DFT results

PBEsol on HSE06 geometries gives a Sn-on-Si substitution in beta-silicon nitride (P6₃/m) (charge -1, spin 1/2, about Cs symmetry, nucleus: Si with 4 N at 1.71 to 1.73 Å, 5.88 Å from the atom with the most spin, mean of 2 alike) (remark: this charge is never the stable one) a Voronoi spin population of the atom of 0.003 electrons.

HSE gives a vacancy on the Hf sublattice in ferroelectric orthorhombic hafnia (charge -3, spin 1/2, about C1 symmetry, nucleus: Hf with 7 O at 2.03 to 2.26 Å, 3.2 Å from the atom with the most spin) (remark: this charge is never the stable one; the electron may be partly the host's own) a Voronoi spin population of the atom of -0.003 electrons and a d-projected spin magnetization within the atom's PAW sphere of -0.002 electrons.